r2SCAN run on Heusler AlTiCo2 finished: bulk modulus = 173 GPa
r2SCAN+rVV10 run on InScSe3 (Cmc2_1) finished: bulk modulus = 34 GPa
r2SCAN+rVV10 run on La4As2O (I4/mmm) finished: bulk modulus = 78 GPa
r2SCAN run on LiTi16Fe15 (Fm-3m) finished: bulk modulus = 196 GPa
r2SCAN+rVV10 run on Zr5C3N2 (R-3m) finished: bulk modulus = 247 GPa
r2SCAN+rVV10 run on GdHI2 (P6_3/mmc) finished: bulk modulus = 26 GPa
r2SCAN+D4 run on SbS2 (C2/m) finished: bulk modulus = 30 GPa
PBEsol run on Hf6C (P-31m) finished: bulk modulus = 125 GPa